{"formula": "beta-CdO4U", "case": "(010) slab, 7.1 Å film", "xc": "DFT-HSE06", "calculated smallest valence-to-conduction band gap at the same k-point [eV]": 3.806}
{"formula": "ScRu2As2", "sg": "Fmmm", "xc": "DFT-HSE06", "calculated energy band gap [eV]": 0.0}